With DFT (PBEsol), we obtain for the (0001) surface of trigonal Pu$_2$Rh$_9$Ta (P$\bar{3}$m1, trigonal) (6.8 Å thick film) an electron work function of 4.10 eV.